Simulation summary

compound, system, theory, remark, ¹⁷O Fermi contact term [MHz], ¹⁷O anisotropic hfi parameter (A∥ − a)/2 [MHz]
m-hafnium oxide, "technetium on the hafnium site, charge 0, spin 3/2, about C1 symmetry, nucleus: O with 1 Tc at 1.93 Å and 2 Hf at 2.06 to 2.16 Å, 1.93 Å from the atom with the most spin", r²SCAN on HSE06 geometries, in a test radical the isotropic part was over 25% off the all-electron value, -4.97, 3.46